Formula & Space group & Case & Method & Remark & Relaxed cleavage energy (sum over both faces) [J m⁻²] \\
\hline
cubic Ir (iridium) & Fm-3m, no. 225 & cleavage fracture on a (111) plane decorated with Re_Ir substitutional defects, 3.91 Re per nm² or 1 per 4 primitive cells of the plane, neutral cell, cut between atomic planes 2.22 Å apart & r²SCAN & not checked against measurements & 5.29 \\
Cu & Fm-3m & cleavage through a sheet of interstitial H in the (111) plane, 2.01 H per nm² or 1 per 9 primitive cells of the plane, neutral cell, cut between atomic planes 2.06 Å apart & RPBE on rescaled r2SCAN geometries & not checked against measurements & 2.03 \\